According to HSE06+D3, Li₄H₁₆As₃PC₄O₁₂ (space group #1) has a unit-cell parameter a of 4.610 Å, a lattice constant b of 9.426 Å, a unit-cell parameter c of 9.474 Å, a density of 2.192 g/cm³ and a mean NN distance of 1.308 Å.
According to r2SCAN+rVV10, Mn₂GeCl₆ (space group #12) (moments aligned ↑↑↓↓) has a max. atomic spin moment m_s of 4.437 Bohr magnetons and an energy relative to the solution from a ferromagnetic initial guess of -1.992 meV per Mn atom.